We ran DFT-PBEsol on Sr₃Ba₃S₂Se₄ in Cm and found that its volume is 31.3 Å³ per atom.
When SnCdGe₂P₄ in I-4 is calculated with PET-OMat-S (machine-learned potential), the volume is 24.2 Å³ per atom.